DFT results

compound, space group, case, experimental value, functional, remark, result
rhombohedral aluminum antimonide (AlSb), #166, -, -, r²SCAN, "doubtful: the k-mesh, or the interpolation on it, may be too coarse", lattice parameter a 3.254 Å; c lattice constant 14.77 Å; mean NN distance 3.097 Å; minimum first-shell coordination distance d_min of Sb 3.097 Å; largest Sb–ligand distance in the first coordination shell 3.254 Å
Y3GaAl4O12, R3, -, -, PBEsol, -, formation energy -3.17 eV/atom
cubic lead zirconium oxide (PbZrO3), #221, under an applied pressure of 5 GPa, "PbZrO3 (cubic perovskite, Pm-3m) at ambient pressure: C11 180.3 GPa (single crystal, paraelectric phase, softened close to the antiferroelectric transition temperature, Brillouin light scattering), C44 71.3 GPa (single crystal, paraelectric phase, about 151 K above the antiferroelectric transition, Brillouin light scattering)", rVV10, -, G_H 84.64 GPa; polycrystalline Young's modulus (Hill) 219.5 GPa; elastic modulus C11 341.4 GPa; elastic modulus C12 98.76 GPa; elastic modulus C44 66.29 GPa
wurtzite GaN, #186, +2% biaxial strain parallel to (0001), "unstrained GaN (P63mc): electronic permittivity 5.35; unstrained GaN (wurtzite, P63mc): refractive index 2.5 (298 K, near band gap energy)", r²SCAN, -, lowest zone-center optical phonon frequency (negative if imaginary) 144.5 1/cm; mean clamped-ion dielectric constant 5.562; directionally averaged long-wavelength refractive index 2.358